First-principles data

According to DFT-HSE06, the (110) surface plane of galena (PbS) (Fm-3m) (8.5 Å film) has an electron affinity (EA) of 3.06 eV. When PbS (Fm-3m) is measured, the electron affinity is 4.6 eV (300 K).

According to BLYP+D3(BJ), the (11-20) surface plane of cadmoselite (CdSe) (6.5 Å film) has an electron affinity (EA) of 3.86 eV. In experiments on CdSe (P63mc), the electron affinity is 4.95 eV (approximate value).

According to DFT (LDA), the (11-20) Al2AsSb surface (R3m) (8.4 Å film) has an electron affinity (EA) of 4.27 eV.

According to PBE0@PBE, the (100) orthorhombic MgGeN2 surface (13.7 Å film) has an electron affinity (EA) of 2.72 eV.

At the DFT (LDA) level, a two-dimensional structure of HfZrS4 (C2/m) (1 layer) shows an electron affinity (EA) of 5.54 eV.

According to DFT (LDA), the (110) GaSb-I surface (17.3 Å film) has an electron affinity (EA) of 4.12 eV. Experimentally, it has an electron affinity of 4.06 eV (single crystal, (110) face, photoelectric threshold minus gap).

At the optB88-vdW level, a two-dimensional structure of ZrAsBr (P3m1) (2 layers) (remark: doubtful) shows an electron affinity (EA) of 3.85 eV.

According to DFT-PBE, a sheet of BN has an electron affinity (EA) of 1.16 eV.

At the rev-vdW-DF2 level, a two-dimensional structure of SnBiSbTe4 (R3m) (1 layer) (remark: doubtful) shows an electron affinity (EA) of 4.56 eV.

At the DFT-PBEsol level, a (100) film of GeTe (about 12 Å thick) shows an electron affinity (EA) of 3.80 eV.

At the TPSS level, the (111) K2S surface (Fm-3m) (8.5 Å film) shows an electron affinity (EA) of 0.91 eV.

At the DFT-PBE level, the (010) Al4P2AsSb surface (Cm) (10.1 Å film) shows an electron affinity (EA) of 4.52 eV.